First-principles data

Formula; Symmetry; System; Functional; Remark; Result
Ca4AsS2Cl; I4/mmm, no. 139; Si atom occupying an As lattice site, substitution level 1/4; PBEsol+SOC; -; "net spin moment of the cell 0.999 μB; largest spin moment on one atom 0.201 μB; largest orbital moment on one atom, in size 0.000 μB"
SrAgCrSe3; P21/m; Cu substituting for Ag, 1 in 4; r²SCAN+rVV10; -; "net spin moment of the cell 12 μB; largest spin moment on one atom 3.094 μB"
NiIn2SnO6; R3, no. 146; neutral interstitial In, 40-atom supercell; r2SCAN meta-GGA; doubtful: the moment doesn't fit the electron count, so bands are partly filled on this k-mesh; "net spin moment of the cell 6.555 μB; largest spin moment on one atom 1.631 μB"
ordered AlAs0.4Sb0.6; R3m, no. 160; neutral Al vacancy defect (site 5 of 5), 40-atom supercell; r²SCAN+D3(BJ)-ATM; doubtful; net spin moment of the cell 1.029 μB
Cu2HgGeS3Te; Cm; Sb substituting for Te, 1 in 4; r²SCAN+rVV10; doubtful: the moment doesn't fit the electron count, so bands are partly filled on this k-mesh; "net spin moment of the cell 0.826 μB; largest spin moment on one atom 0.139 μB"
spinel Mg2VO4; -; Ag atom occupying a vanadium lattice site, substitution level 1/4; HSE06 hybrid DFT; doubtful; net spin moment of the cell 2 μB
Sr2CaSnTe4; P2/m, no. 10; Al atom occupying a Sn lattice site, substitution level 1/4; vdW-DF; -; "net spin moment of the cell 1 μB; largest spin moment on one atom 0.333 μB"
RbAgO2; Cmcm; N substituting for O, 1 in 16; vdW-DF-C09; -; "net spin moment of the cell 1 μB; largest spin moment on one atom 0.771 μB"
B1 aluminum nitride; -; Cl atom occupying a N lattice site, 3.7% Cl substitution; MVS; -; "net spin moment of the cell 1.997 μB; largest spin moment on one atom 0.114 μB"
beta-KP2SbSe6; P2_1, no. 4; neutral P vacancy defect (site 2 of 2), 40-atom supercell; DFT-LDA; -; "net spin moment of the cell 1 μB; largest spin moment on one atom 0.465 μB"
LaMn4Se8; R-3m; neutral Se vacancy (site 2 of 2), 26-atom cell; HSE06 hybrid DFT; doubtful: the cells may differ in a second way, such as a distortion that only some of them made, so their differences needn't come from the stated change; "net spin moment of the cell 32 μB; largest spin moment on one atom 4.370 μB"
GST124; R3m, no. 160; Pd atom occupying a Ge lattice site, substitution level 1/7; r2SCAN meta-GGA; doubtful: the moment doesn't fit the electron count, so bands are partly filled on this k-mesh; "net spin moment of the cell 1.75 μB; largest spin moment on one atom 0.414 μB"
sodium tetrathiotantalate; I-42m, no. 121; Mg atom occupying a Na lattice site (site 1 of 2), substitution level 1/15; DFT-LDA; doubtful; "net spin moment of the cell 0.492 μB; largest spin moment on one atom 0.079 μB"
silver orthoarsenate; P-1, no. 2; N atom occupying an O lattice site (2-fold site), substitution level 1/16; r2SCAN meta-GGA; doubtful; net spin moment of the cell 1 μB
ordered MgBr0.5I1.5; Pm, no. 6; neutral I vacancy defect (site 1 of 3), 24-atom supercell; SCAN+rVV10; -; "net spin moment of the cell 0.999 μB; largest spin moment on one atom 0.042 μB"
Ca3SiO; Imma; Cr substituting for Ca (10-fold site), 16.7% Cr; r²SCAN+rVV10; -; "net spin moment of the cell 4.016 μB; largest spin moment on one atom 3.798 μB"